DFT results

* In$_{3}$Cr$_{2}$NiO$_{6}$ (C2/m, monoclinic): HSE06 hybrid DFT (remark: not the ground state) DOS near E$_{F}$ (about ±0.4 eV) 0.238 states/eV per atom, spin polarization around the Fermi energy 75.89 %, largest local magnetic moment (spin contribution) 2.593 μ_B
* Mg2NiAl3 (P63/mmc): TASK DOS near E$_{F}$ (about ±0.4 eV) 0.262 states/eV per atom
* Y2Rh4AlGa3 (Amm2): rSCAN DOS near E$_{F}$ (about ±0.4 eV) 0.455 states/eV per atom
* MnFe$_{2}$Al$_{3}$ (P4/mmm, tetragonal): TM DOS near E$_{F}$ (about ±0.4 eV) 0.910 states/eV per atom, spin polarization around the Fermi energy -58.68 %, largest local magnetic moment (spin contribution) 2.221 μ_B
* IrPtO$_{4}$ (Cmmm, orthorhombic): PBEsol+SOC DOS near E$_{F}$ (about ±0.4 eV) 0.499 states/eV per atom
* Li3Co4Ni2Ge3 (Imm2): r2SCAN meta-GGA DOS near E$_{F}$ (about ±0.4 eV) 0.378 states/eV per atom, ω$_{max}$(Γ) of the simulation cell 499.8 1/cm, E$_{mix}$ (ref. LiCo$_{2}$Ge and LiNi$_{2}$Ge, both Fm$\bar{3}$m) -14.15 meV/atom
* Ti$_{4}$SnS$_{5}$Se$_{5}$ (P3m1, trigonal): r2SCAN meta-GGA DOS near E$_{F}$ (about ±0.4 eV) 0.263 states/eV per atom
* In$_{4}$BiSb$_{3}$ (I4mm, tetragonal): HSE06 hybrid DFT DOS near E$_{F}$ (about ±0.4 eV) 0.280 states/eV per atom, ω$_{max}$(Γ) of the simulation cell 154.9 1/cm, E$_{mix}$ (ref. InBi and InSb, both P4/nmm) 2.490 meV/atom
* Ba3Ti2S6 (I4/mmm): DFT-LDA DOS near E$_{F}$ (about ±0.4 eV) 0.630 states/eV per atom, largest local magnetic moment (spin contribution) 0.000 μ_B
* Sc9NiPd2 (Immm): r2SCAN+rVV10 DOS near E$_{F}$ (about ±0.4 eV) 0.959 states/eV per atom, E$_{mix}$ (ref. Sc$_{3}$Ni and Sc$_{3}$Pd, both Immm) 4.445 meV/atom
* ScCoIr$_{2}$B$_{2}$ (Cccm, orthorhombic), +2% biaxial strain in the (010) plane: r2SCAN meta-GGA DOS near E$_{F}$ (about ±0.4 eV) 0.422 states/eV per atom, strain energy per atom 13.10 meV/atom, average of the two in-plane principal stresses (tension taken as positive) 8.537 GPa
* TaPt3 (Fmmm): HSE06 hybrid DFT DOS near E$_{F}$ (about ±0.4 eV) 0.283 states/eV per atom, ω$_{max}$(Γ) of the simulation cell 187.2 1/cm
* GaAl6P3As4 (C2/m): DFT-LDA DOS near E$_{F}$ (about ±0.4 eV) 0.367 states/eV per atom
* NiPtAu2 (P2/m): r2SCAN+rVV10 DOS near E$_{F}$ (about ±0.4 eV) 0.652 states/eV per atom, spin polarization around the Fermi energy -49.57 %, largest local magnetic moment (spin contribution) 0.969 μ_B, E$_{mix}$ (ref. PtAu and NiAu, both R$\bar{3}$m) -19.16 meV/atom
* Rb$_{3}$WS$_{4}$ (I$\bar{4}$3m, cubic): r2SCAN+SOC DOS near E$_{F}$ (about ±0.4 eV) 0.574 states/eV per atom
* Mo$_{2}$IrRh (P4/mmm, tetragonal): revTPSS DOS near E$_{F}$ (about ±0.4 eV) 0.619 states/eV per atom
* CdSbAs (R3m, rhombohedral): r2SCAN-L DOS near E$_{F}$ (about ±0.4 eV) 0.393 states/eV per atom
* Nb$_{11}$Ru (Immm, orthorhombic): LDA (VWN) DOS near E$_{F}$ (about ±0.4 eV) 1.126 states/eV per atom
* NiAu$_{4}$ (I4/m, tetragonal): rSCAN (remark: doubtful: the average over energy may be far from the value at the Fermi level itself, and can even change the other way) DOS near E$_{F}$ (about ±0.4 eV) 0.702 states/eV per atom
* MgIr3 (Imm2): mBEEF DOS near E$_{F}$ (about ±0.4 eV) 0.504 states/eV per atom
* Pt$_{5}$Ge (P$\bar{1}$, triclinic): optB88-vdW DOS near E$_{F}$ (about ±0.4 eV) 0.911 states/eV per atom
* TiTaS (P4/nmm): rVV10 DOS near E$_{F}$ (about ±0.4 eV) 0.583 states/eV per atom, ω$_{max}$(Γ) of the simulation cell 342.1 1/cm
* cubic ReO$_{3}$: HSE06 hybrid DFT DOS near E$_{F}$ (about ±0.4 eV) 0.176 states/eV per atom
* CsRbPdCuCl$_{6}$ (I$\bar{4}$m2, tetragonal): DFT (PBEsol) DOS near E$_{F}$ (about ±0.4 eV) 0.210 states/eV per atom, ω$_{max}$(Γ) of the simulation cell 276.4 1/cm
* Ni$_{2}$CuIn (P4/mmm, tetragonal): r2SCAN+rVV10 DOS near E$_{F}$ (about ±0.4 eV) 0.456 states/eV per atom
* Nb$_{3}$VSe$_{10}$ (Pm, monoclinic): rVV10 DOS near E$_{F}$ (about ±0.4 eV) 0.269 states/eV per atom
* Hf5S3Se5Te2 (P3m1): rVV10 DOS near E$_{F}$ (about ±0.4 eV) 0.232 states/eV per atom, arithmetic mean of the Voigt and Reuss shear moduli 22.01 GPa, VRH Young's modulus 54.55 GPa, c$_{11}$ 105.8 GPa, c$_{12}$ 21.80 GPa, c$_{13}$ 11.93 GPa
* Ru$_{2}$Ge (Immm, orthorhombic): r2SCAN+SOC DOS near E$_{F}$ (about ±0.4 eV) 0.923 states/eV per atom
* ordered TaReS$_{3.5}$Se$_{0.5}$ (P3m1, trigonal): DFT-LDA DOS near E$_{F}$ (about ±0.4 eV) 0.714 states/eV per atom, largest local magnetic moment (spin contribution) 0.000 μ_B, spin polarization around the Fermi energy 2.40 %
* TaNbPt2Pd8 (C2/m), +4.5% uniaxial strain along [100]: r2SCAN+SOC DOS near E$_{F}$ (about ±0.4 eV) 0.586 states/eV per atom
* Pt$_{4}$Pd$_{6}$LiCu (I4/mmm, tetragonal): HSE06 hybrid DFT DOS near E$_{F}$ (about ±0.4 eV) 0.845 states/eV per atom, E$_{mix}$ (ref. Pt$_{2}$Pd$_{3}$Cu and Pt$_{2}$Pd$_{3}$Li, both P4/mmm) -7.619 meV/atom
* ordered Ba$_{0.5}$Sr$_{0.5}$Mg (P4/mmm, tetragonal): DFT-LDA DOS near E$_{F}$ (about ±0.4 eV) 0.911 states/eV per atom